| Crystal | Symmetry | System | Theory | Remark | Defect formation energy [eV] |
|---|---|---|---|---|---|
| NbRu3Co2Al4 | P4mm | neutral Ru vacancy (next to 8 Al, 2 Co and 4 Ru), 40-atom cell, from the pure elements | HSE06 hybrid DFT | doubtful: it includes the strain energy of another functional's geometry | 2.09 |
| Ti2Ni2Cu2InAl | P-4m2 | neutral titanium vacancy (VTi) (14-fold site), 32-atom supercell, referenced to the pure elements | PET-OMat-S (machine-learned potential) | - | 2.12 |
| Mg2Cd2ZnTe5 | Cm | neutral cadmium vacancy (VCd) (site 2 of 2), 40-atom supercell, referenced to the pure elements | r2SCAN meta-GGA | - | 2.99 |
| GeSiC | P-3m1 | neutral silicon on the germanium site (SiGe), 24-atom supercell, referenced to the pure elements | r2SCAN meta-GGA | - | -0.46 |
| Ag2Te2Se | P-1 | neutral tellurium vacancy (VTe) (3-fold site), 30-atom supercell, referenced to the pure elements | PET-MAD-S 1.6 (machine-learned potential) | - | 0.63 |
| ordered Sn0.125Si0.875 | P2_1/m | neutral fluorine interstitial (F_i), 32-atom cell, Si-rich growth conditions | r2SCAN meta-GGA | - | -2.28 |
| Ca3Hf2ZrAs6 | C2/m | neutral calcium vacancy (VCa) (site 1 of 2), 36-atom supercell, referenced to the pure elements | DFT (PBEsol) | - | 4.16 |
| Co6ZrSi4 | P-6m2 | neutral hydrogen interstitial (H_i), 33-atom supercell, referenced to the pure elements | DFT-LDA | doubtful: it includes the strain energy of another functional's geometry | 0.03 |
| Sc4SiSe3 | I4/mmm | neutral silicon on the selenium site (SiSe) (site 2 of 2), 32-atom supercell, referenced to the pure elements | DFT (PBEsol) | - | 1.86 |
| In4GaAs4Sb | Imm2 | neutral gallium on the indium site (GaIn) (site 1 of 4), 30-atom supercell, referenced to the pure elements | HSE06 hybrid DFT | doubtful: it includes the strain energy of another functional's geometry | -0.11 |
| InGa2P3 | P2 | neutral P vacancy (next to 3 Ga and 1 In), 24-atom cell, from the pure elements | DFT-LDA | doubtful: it includes the strain energy of another functional's geometry | 2.83 |
| Ag2CuSiS4 | I-4 | neutral copper on the silicon site (CuSi), 32-atom supercell, referenced to the pure elements | DFT (PBEsol) | - | 2.39 |
| Ca3AuIn3Ge2 | P31m | neutral gold on the germanium site (AuGe), 27-atom supercell, referenced to the pure elements | MS1 | doubtful: it includes the strain energy of another functional's geometry | -0.48 |
| Ti2WTa2C5 | R3m | neutral C interstitial, 40-atom cell, from the pure elements | OFR2 | doubtful: it includes the strain energy of another functional's geometry | 5.04 |
| Li4Mg2SiGe | Cmm2 | neutral magnesium vacancy (VMg) (site 3 of 3), 32-atom supercell, referenced to the pure elements | r2SCAN meta-GGA | doubtful | 0.39 |
| Ni8Cu | I4/mmm | neutral nickel vacancy (VNi) (next to 1 Cu and 11 Ni), 27-atom cell, Ni-rich growth conditions | SevenNet-0 (machine-learned potential) | - | 1.21 |